Calculated properties

At the r2SCAN level, the (010) facet of Pt5NiGe3 [Amm2] (11.5 Å thick) shows a mean distance to the nearest neighbour of 2.440 Å, a distance between the film's outermost nuclei of 9.651 Å and a shortest distance between two atoms of 2.335 Å. At the PET-OMat-S+D3(BJ) (machine-learned potential) level, SnGeSSe3 [P3m1] shows an elastic constant C11 of 97.60 GPa, an elastic constant C12 of 36.07 GPa, an elastic constant C13 of 37.68 GPa, an elastic constant C33 of -11.83 GPa and an elastic constant C44 of 6.26 GPa. According to r2SCAN, the (10-10) facet of V6Au [R-3] (6.4 Å thick) has a mean distance to the nearest neighbour of 2.421 Å, a distance between the film's outermost nuclei of 5.341 Å and a shortest distance between two atoms of 2.327 Å. At the WC level, neutral interstitial O (O_i) in LiScPb2O6 [R3] (relative to the pure elements, supercell of 40 atoms) (remark: doubtful: it includes the strain energy of another functional's geometry) shows a formation energy of 1.22 eV. According to HSEsol, BiSb [R3m] (remark: doubtful: the gap is so narrow that the bands may be crossed or inverted) has a computed band gap of 0.03 eV. At the HISS level, CsCl-type CaPd [Pm-3m] shows a computed band gap of 0.00 eV. According to MS2, the (100) facet of HgC4N2H4Br2 [C2/m] (11.9 Å thick) has an electron affinity of 3.63 eV. According to PBEsol, a neutral Au vacancy (V_Au) (site 3 of 5) in Au12Ag3Cu [P4/mmm] (32 atoms per supercell) has a density of states within about 0.4 eV of the Fermi level of 0.300 states/eV per atom.